DFT results

PaOF3 in P4122 by r2SCAN => volume 14.9 Å³/atom